When Al3As2Sb (space group P3m1) (-1% biaxial strain in the (0001) plane) is calculated with PBEsol, the electron band mass is 0.20 m_0.

We ran PBEsol on Ta3NbN4 (space group C2) (+2.25% shear strain between [010] and [100]) and found that its directionally averaged hole effective mass (harmonic mean) is 0.168 m_0, its E_strained − E_unstrained is 4.112 meV atom⁻¹ and its τ is 5.495 GPa.

When unstrained BN (hexagonal, P63/mmc) is measured, the band gap is 6.5 eV (approximate value). We ran GW (G₀W₀@PBE) on wurtzite boron nitride (+1.6% biaxial strain in the (11-20) plane, other dimensions held) and found that its theoretical bandgap energy is 6.67 eV.

We ran r²SCAN on ZrNb2N3 (space group C2/m) and found that its average DOS within approximately ±0.4 eV of the Fermi level is 0.397 states/eV per atom.